According to r²SCAN, Sr23Zr4TiO32 (Cmmm) has a total magnetic moment per atom of 0.00 Bohr magnetons per atom. At the r²SCAN level, Zr3As2 (Pnma) shows a total magnetic moment per atom of 0.00 Bohr magnetons per atom. According to r²SCAN, NaCuTe2 (P21/c) has a total magnetic moment per atom of 0.00 Bohr magnetons per atom. At the r2SCANh level, Ag2CuPSe4 (I-4) shows a total magnetic moment per atom of 0.00 Bohr magnetons per atom. According to r²SCAN, PtIr7N16 (P1) has a total magnetic moment per atom of 0.00 Bohr magnetons per atom. At the r2SCAN+rVV10 level, Sc2SiP (Cmcm) shows a total magnetic moment per atom of 0.00 Bohr magnetons per atom. At the HSE06 level, CsAlO2 (cesium aluminate) (Fd-3m) shows a total magnetic moment per atom of 0.00 Bohr magnetons per atom. According to r2SCAN+rVV10, CrVSe3 (P21/m) has a total magnetic moment per atom of 0.00 Bohr magnetons per atom. At the r2SCAN+rVV10 level, BiAlS3 (Ama2) shows a total magnetic moment per atom of 0.00 Bohr magnetons per atom. At the r²SCAN level, BaIn2Te4 (Cccm) shows a total magnetic moment per atom of 0.00 Bohr magnetons per atom. At the r²SCAN level, NbFe3Al2 (C2/m) shows a total magnetic moment per atom of 0.00 Bohr magnetons per atom. According to HSE06, Ag8Ga7CrO16 (R-3m) has a total magnetic moment per atom of 0.00 Bohr magnetons per atom. According to r2SCANh, Y24Cu7CrO48 (P-1) (remark: the magnetic order is undecided) has a total magnetic moment per atom of 0.04 Bohr magnetons per atom. According to r2SCAN+rVV10, NH4GaF4 (I4/mcm) has a total magnetic moment per atom of 0.00 Bohr magnetons per atom. According to r2SCAN+rVV10, LaAg2Bi2 (P4/nmm) has a total magnetic moment per atom of 0.00 Bohr magnetons per atom. According to r²SCAN, Ta11WSi24 (C2) has a total magnetic moment per atom of 0.00 Bohr magnetons per atom.